First-principles data

V_O defect in a stack of a-SiO2 sandwiched between TiN(001) electrodes, with added O at an areal density of 1.7 nm⁻², in the a-SiO2 dielectric, 8.5 Å from the terminating plane of the electrode at interface 1, first shell of 2 Si, density per area 8.6×10¹³ cm⁻²; r²SCAN (remark: one site in one model; not checked against measurements); ΔEf at the gate-electrode Fermi level, O2 molecules as reference: 5.50 eV; scavenging energy of this site's O into the electrode onto an inner N site, the displaced N moving towards or into the interface (negative if favorable): 3.62 eV; E_scav(O), this site → pre-existing V_N in the electrode (negative = exothermic): 0.81 eV; O transfer energy from this site to the nearer interface (negative = favourable): 1.55 eV
RuSi [Pm-3m, cubic], off-stoichiometric, +0.2 at.% Si; PBEsol + dilute-defect thermodynamics (remark: the same calculation in r2SCAN missed its lab check on diffusion in compounds); Ea,eff(V_Ru, 300 °C), formation plus migration: 4.08 eV; Ea,eff(V_Si, 300 °C), formation plus migration: 3.68 eV; Q_eff (300 °C, Ru antisite-vacancy pair, formation + migration): 9.43 eV; effective activation energy for divacancy-mediated diffusion at 300 °C (formation + migration): 4.31 eV
reaction Ru(chd)(CO)3(g) + 6 AlH3(N(CH3)3)(g) → RuAl6(s) + C6H6(g) + 6 N(CH3)3(g) + 3 CO(g) + 10 H2(g), chd: 1,3-cyclohexadiene; r2SCAN+rVV10//rev-vdW-DF2 (remark: this method missed its lab check, putting depositions too far uphill); electronic energy change of the reaction, ΔE: 0.71 eV; free energy change of the reaction at 200 °C, 1 bar of each gas: -7.73 eV; free energy change of the reaction at 300 °C, 1 bar of each gas: -9.33 eV; free energy change of the reaction at 400 °C, 1 bar of each gas: -10.93 eV
InGaZnO4 [P2/m, monoclinic], Sn_In-Li_Zn complex, cation-ordered supercell, global-minimum configuration found per charge state; HSEsol (remark: the pair may not be bound; the supercell may bias an open shell's anisotropy; not checked against measurements); lowest eigenvalue of the elastic dipole tensor in charge state +1, with the Fermi level at the VBM (positive for lattice expansion): -3.6 eV; intermediate principal component of the defect elastic dipole in charge state +1, Fermi energy at the valence-band maximum, positive for a defect that expands the host: -2.5 eV; maximum principal elastic dipole, charge +1, EF − E_VBM = 0 (positive for expansion): 0.9 eV
sinoite (Si2N2O), point defect B_Si, charge 0, spin 1/2, about C1 symmetry, nucleus: N with 3 Si at 1.71 to 1.75 Å, 2.83 Å from the atom with the most spin; DD-PBE0 on HSE06 geometries; ¹⁴N isotropic hyperfine coupling constant: 3.67 MHz; axial part b of the ¹⁴N hyperfine interaction (A∥ = a_iso + 2b): 1.68 MHz; CQ(¹⁴N): -2.22 MHz; net spin within the atom's Voronoi cell: 0.028 electrons
Si substituting for C close to the interface of SiO2 with the polar 4H-SiC surfaces, SiO2 on C-face 4H-SiC(000-1), interface 2, 0.4 Å deep in the 4H-SiC, site with 4 Si neighbours; r²SCAN (remark: one site in one model; one charge is only metastable; includes a wider rearrangement of the stack; the same calculation in HSE06 missed its lab check); Et − Ev (+2/+1), 4H-SiC: -1.50 eV
C [Fd-3m, cubic], point defect F_C, spin state with total moment 0 μB for defect charge +1 and 1 μB for defect charge 0; r²SCAN (remark: such barriers missed their lab check, and real ones can be far lower); Marcus barrier height for hole trapping at the defect with charge 0: 0.97 eV
the reactant complex of the gas-phase protolysis Cu(iPr-amd) + HI → CuI + HiPr-amd, singlet; HiPr-amd: N,N'-diisopropylacetamidine, iPr-amd: N,N'-diisopropylacetamidinate; ωB97X-D3(BJ); H-N bond distance (bond that forms during the reaction): 2.88 Å; MBO(H–N) for the bond formed during the reaction: 0.00
Cl_O in amorphous In-Ga-Zn-O (In:Ga:Zn = 2:3:1), where the host O had one 1.83 Å bond to Ga and two bonds to In of 2.01 and 2.33 Å; HSE06 (remark: a learned potential made the glass; not checked against measurements; one site in one model; the ion has left its site, so it's more like an interstitial near a neutral vacancy); charge-state transition level (+/−) under the CBM: -0.03 eV
amorphous indium gallium oxide with an atomic In:Ga ratio of 1:2, O atom (bonded to 2 In and 1 Ga; 3.87 Å from the defect) at an O vacancy (charge +2; the missing O was bonded to 1 In and 2 Ga; nearest metals In at 1.9 Å, Ga at 2.0 Å, Ga at 2.1 Å, In at 3.3 Å and In at 3.4 Å); LAK on r2SCAN geometries (remark: such values missed their lab check; a learned potential made the glass; includes a lasting rearrangement of the glass); C_Q (e²qQ/h) of ¹⁷O: 4.69 MHz
substitutional Re at the W site in a freestanding 2H-WSe2 monolayer under a tensile biaxial strain of 4%; dielectric-dependent range-separated hybrid r2SCAN (remark: a charge is only barely stable); lowest-energy charge state for a mid-gap Fermi level: 1 e; highest stable charge state: 1 e; minimum stable charge state: -1 e
gaseous ScI2, name: scandium diiodide; PBE0-D3(BJ)//ωB97X-D3(BJ) (remark: not checked against measurements; not a one-electron transition, so may not be a spectrum's first strong band; probably a little low, as the bonds to iodine come out too short); E(neutral) − E(anion) with both at the neutral equilibrium geometry: 1.61 eV; anion VDE: 1.62 eV
SiF2I2 adsorbed on Si-terminated Mo5Si3(110); detailed balance with unit sticking on r2SCAN+rVV10//rev-vdW-DF2 (remark: the same calculation in rev-vdW-DF2 missed its lab check on binding energies); log10 of the rate constant for desorption in s⁻¹ at 200 °C: 11.3; log10 of the rate constant for desorption in s⁻¹ at 300 °C: 12.2; log10 of the rate constant for desorption in s⁻¹ at 400 °C: 12.8
LiYCu2P2 [P-3m1], r2SCAN structure; r2SCAN with spin–orbit coupling; ρ₀λ product along a (constant mean free path approximation): 94.7 ×10⁻¹⁶ Ω m²; (ρ₀λ)_c, constant mean free path: 83.9 ×10⁻¹⁶ Ω m²; constant-mean-free-path ρλ (harmonic mean over the three principal axes): 90.8 ×10⁻¹⁶ Ω m²
the reaction CH2C(C)O* + O* → CHC(C)O* + OH* on Mo(111); RPBE//rev-vdW-DF2 (remark: not checked against measurements); ΔE of reaction with adsorbates at infinite separation: 0.43 eV
formation of [B(HO2)(OH)3]⁻ and H2O from [B(OH)4]⁻ and H2O2 in aqueous media, ligand, in any protonation state: peroxide; DLPNO-CCSD(T)/CBS//B3LYP-D4 plus ωB97M-V/SMD solvation with no outer waters (remark: not checked against measurements, and ωB97M-V/SMD's mean absolute error on binding constants is 8.1 log units); log_10 K (25 °C): 3.4
Pca2₁ HfO2 with 6.25% Sn on the cation sites, zero external stress, random alloy modelled by one Hf30Sn2O64 SQS; HSE06 on r2SCAN+rVV10 geometries (remark: not checked against measurements); computed bandgap (counting any defect levels): 5.6 eV
abstraction Al(C2H5)3(g) + CH3(g) → Al(CH3CH)(C2H5)2(g) + CH4(g); r2SCAN-D4//ωB97X-D3(BJ); ΔH of reaction at 298 K: -53.3 kJ/mol
TiB2 [P6/mmm], interstitial H, most stable site, H next to 1 B and 3 Ti; r²SCAN; H Bader charge: -0.48 e; Bader atomic volume of hydrogen: 3.2 Å3
gaseous W(OMe)3, name: trimethoxotungsten; binary-encounter-Bethe (BEB) theory on Hartree-Fock orbitals with an ωB97M-V threshold (remark: not checked against measurements; Hartree-Fock's electronic state may differ from DFT's); σ_ion (total, electron impact, 8 eV): 0.376 Å²; σ_ion (total, electron impact, 10 eV): 1.09 Å²; σ_ion (total, electron impact, 12 eV): 1.76 Å²; σ_ion (total, electron impact, 15 eV): 3.36 Å²; σ_ion (total, electron impact, 20 eV): 6.66 Å²; σ_ion (total, electron impact, 30 eV): 12.1 Å²
conversion of adsorbed Al(CH3)2Cl and adsorbed TiCl4 into adsorbed Al(CH3)2Cl2 and adsorbed TiCl3 on Al-terminated Al3Ti(110); rev-vdW-DF2 (remark: close to its periodic image, so may depend on the cell's size); Ti–Cl distance in the transition state, breaking bond: 4.22 Å; length of the forming Al-Cl bond in the transition state: 3.02 Å; absolute value of the transition-state imaginary frequency, frozen slab: 41 cm⁻¹; q_ads(TS), net Bader charge: -2.11 e; ΔZPE‡ (forward): 0.03 eV
bare Ru(0001) slab, CF3C2H4SH adsorbed, in-plane cell area 1.01 nm²; RPBE//r2SCAN+rVV10 (remark: not checked against measurements); molecular ΔE_ads (negative for binding): -0.57 eV
gaseous BH2(SiH3); PBE0-D3(BJ); molecular dipole moment: 0.36 D; E(HOMO): -8.46 eV; computed E_LUMO − E_HOMO: 5.98 eV; ZPE: 113.7 kJ/mol; molar entropy under standard conditions of pressure, 298 K: 272 J/(mol K); harmonic wavenumber of the strongest infrared band: 2212 cm⁻¹
neutral Sr atom interacting with a neutral Tl atom in vacuum, state: lowest found, energy reference: free atoms; scalar-relativistic ωB97M-V (remark: not checked against measurements; lacks spin-orbit coupling, which matters here); E_int at R = 1.8 Å: 14.54 eV; E_int at R = 2 Å: 7.532 eV; E_int at R = 2.2 Å: 3.854 eV; E_int at R = 2.4 Å: 1.924 eV; E_int at R = 2.6 Å: 0.964 eV; E_int at R = 2.8 Å: 0.315 eV